Computed values

Task: estimate the ωB97M-V//ωB97X-D3(BJ) result for the gas-phase oxidative addition of Si2H6 to Pt(CH3)2(CO) to form Pt(SiH3)2(CH3)2(CO) (remark: this method missed its lab check on activation energies).
Answer: enthalpy of the singlet transition state relative to the separated reactants at 298 K -50.9 kJ mol⁻¹

Task: estimate the r2SCAN+rVV10//rev-vdW-DF2 result for the reaction Al(CH3CH(CH2)CH3)Cl* → Al(CH3CH(CH2)CH3)* + Cl* on Al/Rh-terminated RhAl(110) (remark: the same calculation in rev-vdW-DF2 missed its lab check).
Answer: Ea from the adsorbed reactant 0.06 eV

Task: estimate the rev-vdW-DF2 result for the band of the rock of SiH3 bonded to Ge (2 modes per cell) at the reacting site before the step SiH3* → SiH* + H2(g) (at two bonded surface atoms (Ge-SiH3 and Ge-H)) on H/Si(110) (H-capped everywhere but the reacting site) (cell covering 1.3 square nanometres).
Answer: harmonic vibrational frequency (intensity-weighted average) 489 cm⁻¹

Q: What does ωB97M-V//ωB97X-D3(BJ) give for the gas-phase silylation Pt(MeCp)(CH3)3 + SiH4 → Pt(SiH3)(CH3)3 + MeCpH (MeCpH: 1-methylcyclopentadiene)?
A: The ratio of the Eckart tunneling-corrected to the uncorrected rate constant for the highest TS at 100 °C is 2.3, the ratio of the Eckart tunneling-corrected to the uncorrected rate constant for the highest TS at 200 °C is 1.7, the ratio of the Eckart tunneling-corrected to the uncorrected rate constant for the highest TS at 300 °C is 1.4 and the ratio of the Eckart tunneling-corrected to the uncorrected rate constant for the highest TS at 400 °C is 1.3.

Q: What does scalar-relativistic MP2 give for a free pair of neutral boron and antimony atoms (spin-polarized (unrestricted), lowest state found) (remark: unlike r2SCAN's)?
A: The number of excess majority-spin electrons at a distance of 0.125 Å is 2, the number of excess majority-spin electrons at a distance of 1.8 Å is 0.00 and the number of excess majority-spin electrons at a distance of 2 Å is 0.00.

Q: What does transition-state theory on ωB97M-V//r2SCAN+rVV10 give for the reaction N-H* + Ru(EtCp)2 → N-Ru(EtCp)* + EtCpH (Ru(EtCp)2 = bis(ethylcyclopentadienyl)ruthenium) at a full inhibitor layer of acetylacetone (enol) (bound by Hacac + NH2* → C5H7O2* + NH3; 3.4 per nm²), less one molecule per cell, on amorphous Si3N4 with 4.3 NH2 and 4.3 NH per nm² (1.16 nm² cell, gas at 10 Pa) (remark: not checked against measurements; its edge-sharing tetrahedra may be unusually reactive; one patch of a glass that a learned potential made; the slab has a lower form; with estimated vibrations)?
A: The lg(r_net / s⁻¹) per site, competing pathways excluded, T = 150 °C is -33.4, the lg(r_net / s⁻¹) per site, competing pathways excluded, T = 250 °C is -27.3 and the lg(r_net / s⁻¹) per site, competing pathways excluded, T = 350 °C is -23.2.

Q: What does r2SCAN+rVV10 give for the reaction H* + H* → H2(g) (recombinative desorption) at two neighbouring atoms of a step's edge (C-H and C-H) on H-passivated 4H-SiC(0001) surface with bilayer steps (cell cross-section 2.62 nm² parallel to the surface) (remark: not checked against measurements)?
A: The net reaction energy to the desorbed, separated products is 4.16 eV.

Q: What does LAK on r2SCAN geometries give for a Zn atom (bonded to 4 O; 3.45 Å from the defect) at an O vacancy (charge 0; the missing O was bonded to 1 In, 1 Ga and 1 Zn; nearest metals Ga at 1.6 Å, In at 2.4 Å, Zn at 2.5 Å, Zn at 2.8 Å and In at 3.0 Å) in amorphous InGaZnO4 cooled from the melt at 270 K/ps (remark: such values missed their lab check; a learned potential made the glass; it may ionize in a larger cell; the sign means little, as η is near 1)?
A: The nuclear quadrupole coupling constant C_Q of ⁶⁷Zn is 26.8 MHz.